Q: What does r²SCAN give for Na2W2O5N in P4/mmm?
A: The minimum plasma energy over polarizations is 4.36 eV, the second-largest principal plasma energy ħω_p as a fraction of the largest is 0.97, the solar-weighted absorptance of a planar surface is 48 %, the visible light transmission (VLT) at 10 nm film thickness is 96 %, the LSPR quality factor −ε′/ε″ (λ = 633 nm) is 0.00 and the reflectance (633 nm) is 11 %.